{"formula": "monoclinic AlNiNa2O4", "sg": "P2/m", "xc": "r2SCAN+U shifted to the HSE06 gap", "refractive index at 589 nm (nearly perpendicular to the ab plane)": 1.95, "refractive index at 589 nm (along b)": 2.71, "refractive index at 589 nm (at 4° from a)": 3.78}
{"formula": "NaMnAs2O7", "sg": "C2", "xc": "HSE", "calculated least direct gap [eV]": 2.93}
{"formula": "hexagonal CrHfP", "sg": "P-62m", "xc": "r²SCAN", "states at Fermi level with spin-orbit coupling [per eV per atom]": 0.46, "cohesive energy with spin-orbit coupling [eV/atom]": 5.20}
{"formula": "tetragonal Co3HfSc2", "sg": "P4/mmm", "xc": "r²SCAN", "permittivity at 633 nm (ε1)": 9.1, "permittivity at 633 nm (ε2)": 14}
{"formula": "tetragonal Al3Pt4ScLa2", "sg": "P-4m2", "xc": "r²SCAN", "plasma frequency [eV]": 4.02, "rms Fermi velocity [×10⁵ m/s]": 4.56, "resistivity times mean free path [×10⁻¹⁶ Ω m²]": 14.8, "lowest plasma frequency [eV]": 2.38, "highest plasma frequency [eV]": 4.63, "resistivity times mean free path along best axis [×10⁻¹⁶ Ω m²]": 11.2}
{"formula": "monoclinic K6U5O23As2", "sg": "P21/c", "xc": "r²SCAN", "mean Bader basin volume (K) [Å³]": 20.3, "mean Bader basin volume (U) [Å³]": 14.4, "mean Bader basin volume (As) [Å³]": 8.3, "mean Bader basin volume (O) [Å³]": 16.8}
{"formula": "triclinic Fe2HgKI8", "sg": "P-1", "xc": "r2SCAN+U+rVV10", "states at Fermi level with spin-orbit coupling [per eV per atom]": 0.36}
{"formula": "hexagonal YbKO2", "sg": "P63/mmc", "xc": "HSE", "calculated least direct gap [eV]": 4.96}
{"formula": "rhombohedral AuRh3Y2", "sg": "R-3m", "xc": "r²SCAN", "mean interband ε2 from 800 to 2500 nm": 47}
{"formula": "tetragonal RuLaGe", "sg": "P4/nmm", "xc": "r²SCAN", "resistivity times mean free path along worst axis [×10⁻¹⁶ Ω m²]": 18.4}
{"formula": "tetragonal NiCrV2", "sg": "P4/mmm", "xc": "r²SCAN", "mean interband ε2 from 800 to 2500 nm": 45}
{"formula": "tetragonal In2Pt9Ti", "sg": "P4/mmm", "xc": "r²SCAN", "states at the Fermi level per eV per atom of its element (Ti 3d)": 0.23, "states at the Fermi level per eV per atom of its element (Pt 5d)": 0.68, "states at the Fermi level per eV per atom of its element (In 5s)": 0.055, "states at the Fermi level per eV per atom of its element (In 5p)": 0.057}